[HSE06] manganese selenide [P6₃/mmc, No. 194], (112̄0) slab, 3.8 Å thin film (remark: not the ground state): largest spin moment on one atom = 4.353 μB
[PBEsol] beta-aluminum titanate, tungsten dopant on a titanium site, sublattice concentration 1/6 (remark: doubtful: differences from other cells or methods may come from unequal k-meshes, smearings or other settings): largest spin moment on one atom = 0.760 μB